With the study of doping limits (r²SCAN+rVV10, against HSE06's band edges), we obtain for GeSi7 (space group P-43m) an n-type doping limit below the conduction band minimum of -1.33 eV and a p-type doping limit relative to the valence band maximum of -1.44 eV.

Calculations on BeCdSe2 (space group I-42d) with the study of doping limits (r²SCAN, against HSE06's band edges) yield an n-type doping limit below the conduction band minimum of 0.183 eV and a p-type doping limit relative to the valence band maximum of -0.38 eV.

Calculations on Nb2SrO4 (space group Pbcm) with the study of doping limits (r²SCAN, against HSE06's band edges) yield an n-type doping limit below the conduction band minimum of 0.36 eV, a p-type doping limit relative to the valence band maximum of -1.84 eV and a minimum of the electron and hole doping limits of -1.84 eV.

Calculations on SnGa4O8 (space group C2/m) with the study of doping limits (r²SCAN, against HSE06's band edges) yield an n-type doping limit below the conduction band minimum of 0.21 eV and a p-type doping limit relative to the valence band maximum of 2.16 eV.

With the study of doping limits (r²SCAN, against HSE06's band edges), we obtain for ordered CuGaTe0.5Se1.5 (space group C2) an n-type doping limit below the conduction band minimum of 0.45 eV, a p-type doping limit relative to the valence band maximum of -0.19 eV and a minimum of the electron and hole doping limits of -0.19 eV.

With the study of doping limits (r²SCAN+rVV10, against HSE06's band edges), we obtain for lead cyanamide (space group Pnma) an n-type doping limit below the conduction band minimum of 0.31 eV and a p-type doping limit relative to the valence band maximum of 0.81 eV.

With the study of doping limits (r²SCAN, against HSE06's band edges), we obtain for GaSi3C3N (space group Pm) an n-type doping limit below the conduction band minimum of 0.86 eV, a p-type doping limit relative to the valence band maximum of 1.59 eV and a max(n-type doping limit below CBM, p-type doping limit above VBM) of 1.59 eV.

Calculations on CuNa2P (space group Cmcm) with the study of doping limits (r²SCAN+rVV10, against HSE06's band edges) yield an n-type doping limit below the conduction band minimum of -0.66 eV, a p-type doping limit relative to the valence band maximum of -0.91 eV and a minimum of the electron and hole doping limits of -0.91 eV.